## free-standing (001) slab of polar orthorhombic (Pca21) HfO2 with 6 cation layers, c polar, 52 Å² 1×2 cell, 2 × (OH⁻ on the P+ surface, H⁺ on the P− surface), 2 Dy replacing Hf in the outermost cation layer at P−, 1 oxygen vacancy per cell
r2SCAN+rVV10 results
remark: not checked against measurements
ECN_av(Dy): 5.35
average nearest-neighbor bond length of Dy: 2.232 Å
average Bader charge of Dy: 2.12 e
shortest interatomic distance d(Dy–Dy): 5.18 Å
distance from the O vacancy to the nearest Dy atom: 2.13 Å
avg. bond-vector change (far from dopants): 0.01 Å